Simulation summary

P substituting for Sc at the coincidence interface of Al3Sc(111) with O-terminated α-quartz SiO2(0001), one solute atom per 0.87 nm², matched at 3:4 surface cells, rotated by 30°, SiO2 strained by 1.7% and 1.7% by RPBE (remark: not checked against measurements; an idealized interface, with no sites tried inside the SiO2; the partner has distorted; a lower structure may exist; the solute relaxes over 1 Å off that site) => segregation energy from a substitutional site in bulk Al3Sc (negative if bound) (most stable site) -2.96 eV
Cu on the Sc site at the coincidence interface between Al3Sc(111) and Ti-terminated TiN(111), areal solute density 1/0.87 nm⁻², commensurate 1:4 surface cells, θ = 0°, ε(TiN) = -3.4%, -3.4% by DFT (PBEsol) (remark: not checked against measurements; an idealized interface, with no sites tried inside the TiN) => segregation energy from a substitutional site in bulk Al3Sc (negative if bound) (most stable site) -1.18 eV
Σ5 (210)[001] symmetric tilt CSL boundary in L1₂ Al3Sc with Sc substituted by Ta, segregation site: most compressed Sc, boundary area per solute atom = 1.12 nm² by DFT (r2SCAN) (remark: not checked against measurements) => segregation energy from a substitutional site in bulk Al3Sc (negative if bound) -0.14 eV
S in place of Sc at the Al3Sc(111) / TaN(0001) (WC-type, N-terminated) coincidence interface, areal solute density 1/0.87 nm⁻², commensurate 1:4 surface cells, θ = 0°, ε(TaN) = -1.6%, -1.6% by DFT (r2SCAN) (remark: not checked against measurements; an idealized interface, with no sites tried inside the TaN) => segregation energy from a substitutional site in bulk Al3Sc (negative if bound) (most stable site) -0.92 eV
Si substituting for Al at the coincidence interface of Al3Sc(111) with Ru(0001), substituting on the most open Al site, one solute atom per 0.87 nm², matched at 3:13 surface cells, rotated by 16.1°, Ru strained by 2.7% and 2.7% by DFT (r2SCAN) (remark: not checked against measurements; an idealized interface, with no sites tried inside the Ru) => segregation energy from a substitutional site in bulk Al3Sc (negative if bound) -0.16 eV
Cl substituting for Sc at the coincidence interface of Al3Sc(111) with two sheets of graphene, substituting on the most open Sc site, one solute atom per 0.87 nm², matched at 3:16 surface cells, rotated by 30°, graphene strained by 1.8% and 1.8% by r2SCAN+rVV10 (remark: not checked against measurements; an idealized interface, with no sites tried inside the graphene; the solute relaxes over 1 Å off that site) => segregation energy from a substitutional site in bulk Al3Sc (negative if bound) -2.76 eV
atom of silicon replacing scandium at the coincidence interface joining the (111) face of Al3Sc to the (0001) face of titanium, one solute per 0.87 nm² of interface, lattice-matched at 1:4 surface cells with a 0° twist, mismatch strain of -1.6% and -1.6% taken up by Ti by DFT (PBEsol) (remark: not checked against measurements; an idealized interface, with no sites tried inside the Ti) => segregation energy from a substitutional site in bulk Al3Sc (negative if bound) (most stable site) -1.84 eV
Sc substituting for Al at the metastable form of the coincidence interface of Al3Sc(111) with N-terminated wurtzite AlN(000-1), substituting on the most open Al site, one antisite atom per 1.16 nm², matched at 4:13 surface cells, rotated by 13.9°, AlN strained by 3.2% and 3.2% by DFT (r2SCAN) (remark: not checked against measurements; an idealized interface, with no sites tried inside the AlN; the clean interface may be only metastable; the antisite atom relaxes over 1 Å off that site) => segregation energy from a substitutional site in bulk Al3Sc (negative if bound) -0.48 eV
Sc substituting for Al at the coincidence interface of Al3Sc(111) with Si-terminated 3C-SiC(111), 1 antisite/1.16 nm², 4:13 surface-cell match, twist angle 13.9°, strain in SiC of 4.1% and 4.1% by DFT (r2SCAN) (remark: not checked against measurements; an idealized interface, with no sites tried inside the SiC) => segregation energy from a substitutional site in bulk Al3Sc (negative if bound) (most stable site) -1.88 eV